Calculated properties

formula	system	functional	remark	Si 2p3/2 core-level shift relative to Si bonded to N and 3 C in gas-phase SiMe3(NHSiMe3) [eV]	initial-state part of the Si 2p3/2 shift (relative to Si bonded to N and 3 C in gaseous SiMe3(NHSiMe3)) [eV]	final-state (screening) part of the Si 2p3/2 shift (relative to Si bonded to N and 3 C in gaseous SiMe3(NHSiMe3)) [eV]
amorphous HfO2 surface at a coverage of 6.7 F atoms per nm²	Si atom (bonded to N and 3 C; one of 2 alike) of intact adsorbed SiMe3(NHSiMe3), adsorbed at a surface density of 0.84 × 10¹⁴ per cm²	r2SCAN ΔSCF on r2SCAN+rVV10 geometries	not checked against measurements; one small patch, and a learned potential made the glass; the surface is metastable, as it has a lower form	0.43	1.34	-0.91